First-principles data

Within r2SCAN+rVV10, Sc,F-codoped monoclinic Hf0.5Zr0.5O2 (P21/c) with Sc on 3.12% of cation sites and F on 1.56% of anion sites (zero stress, one Zr16Hf15ScO63F special quasirandom structure (SQS)) is found to have a mean Born effective charge of Sc of 3.97 e, a mean Born effective charge of Hf of 5.17 e, a mean Born effective charge of Zr of 5.25 e, a mean Born effective charge of O of -2.60 e and a mean Born effective charge of F of -1.51 e. Within r2SCAN+rVV10, Sc-doped polar orthorhombic HfO2 (Pca2₁) with Sc on 12.5% of cation sites and charge-compensating vacancies on 3.12% of O sites ((001) film, 0% epitaxial strain, one Hf28Sc4O62 SQS supercell) is found to have a mean Born effective charge of Sc of 3.93 e, a mean Born effective charge of Hf of 5.14 e and a mean Born effective charge of O of -2.58 e.